Cu4Ge2Se3S3 (Pmm2), Pmm2 atomic arrangement with 50% mixed pairs | DFT-HSE06 | calculated VBM–CBM gap 0.0 eV
SrPt2AlGe (P4/nmm) | HSE12s+SOC | calculated VBM–CBM gap 0.0 eV
HfZrTi2N4 (R3m) | DFT-PBEsol | calculated VBM–CBM gap 0.0 eV
TaWCo3 (Cc) | HISS | calculated VBM–CBM gap 0.0 eV
CuPo (F-43m) | DFT-HSE06 | calculated VBM–CBM gap 0.0 eV
RbNaPb2Sb2 (P3m1) | sX-LDA | calculated VBM–CBM gap 0.2 eV
Mo6Al7 (R-3m), +1% uniaxial strain along [0001] | DFT-HSE06 | calculated VBM–CBM gap 0.0 eV
TiSi3NbC5 (P3m1), [0001] axis strained uniaxially by -1% | DFT-PBEsol | calculated VBM–CBM gap 0.0 eV
fcc Al, +3.38% [001]/[110] shear strain | mTASK | calculated VBM–CBM gap 0.0 eV; vs experiment: unstrained Al (Fm-3m): band gap 0 eV (a metal, no gap)
Ga4Al4Se7S (P3m1), (0001) biaxial strain, ε = +1.5% | HISS | calculated VBM–CBM gap 2.0 eV
SrP6 (Fddd) | SCAN+rVV10 | calculated VBM–CBM gap 0.0 eV
NbMoSe5 (P21/m) | DFT-HSE06 | calculated VBM–CBM gap 0.0 eV